Computed values

Within PBEsol, the (101) surface of Ni2TlSe2 (space group I4/mmm) (11.0 Å film) is found to have an average nearest-neighbor distance ⟨dNN⟩ of 2.418 Å, a distance between the top and bottom atomic planes of the slab of 10.35 Å and a shortest nearest-neighbor distance of 2.214 Å.